Simulation summary

Within WC, Hf5Ti3Ru2 (#1) (remark: doubtful: it includes the strain energy of another functional's geometry) is found to have a mixing energy relative to Ti4Ru and Hf4Ru in the I4/m structure of 30.92 meV/atom.